Crystal & Space group & Theory & Result \\
\hline
RbBe$_{4}$P$_{3}$ & #123 & r2SCAN & electron effective mass in the ab plane 0.32 m₀; c-axis electron effective mass 0.71 m₀ \\
Sr$_{3}$OS$_{2}$ & #15 & r2SCAN & electron mass 12° off the [10$\bar{1}$] direction 0.42 m₀; b-axis electron effective mass 0.71 m₀; electron mass 16° off the [101] direction 1.0 m₀ \\
LuRhF$_{7}$ & #4 & r2SCAN & b-axis electron effective mass 18 m₀; m$_{e}$* at 20° from a 20 m₀; electron mass 7° off the [101] direction 28 m₀ \\
InCrCl$_{6}$ & #5 & r2SCAN+U+rVV10 & effective electron mass at 11° to the ab-plane normal 13 m₀; b-axis electron effective mass 14 m₀ \\
FrRa2Cr2F11 & I4/mmm & r2SCAN+U & electron effective mass in the ab plane 9.9 m₀; c-axis electron effective mass 3.2 m₀ \\
YSc2AlS6 & R3 & r2SCAN & electron effective mass in the ab plane 1.0 m₀; c-axis electron effective mass 2.1 m₀ \\
Rb$_{3}$PbMg$_{2}$Cl$_{9}$ & #164 & r2SCAN+rVV10 & electron effective mass in the ab plane 0.40 m₀; c-axis electron effective mass 0.67 m₀ \\
NaAgF$_{3}$ & #14 & r2SCAN & electron mass parallel to the a-axis 1.8 m₀; b-axis electron effective mass 1.9 m₀ \\
Ca$_{2}$InCl$_{5}$ & #63 & r2SCAN+rVV10 & electron mass parallel to the a-axis 0.73 m₀; c-axis electron effective mass 1.7 m₀; b-axis electron effective mass 5.5 m₀ \\
Ag$_{2}$MnGeS$_{4}$ & #82 & r2SCAN & electron effective mass in the ab plane 0.29 m₀; c-axis electron effective mass 0.38 m₀ \\
Cs2HfS3 & Cmcm & r2SCAN+rVV10 & c-axis electron effective mass 0.28 m₀; electron mass parallel to the a-axis 2.2 m₀; b-axis electron effective mass 8.4 m₀ \\
C$_{6}$H$_{11}$BrO$_{2}$ & #14 & r2SCAN+rVV10 & b-axis electron effective mass 4.5 m₀; electron effective mass m* along a direction tilted 16° from the reciprocal axis a* 9.4 m₀ \\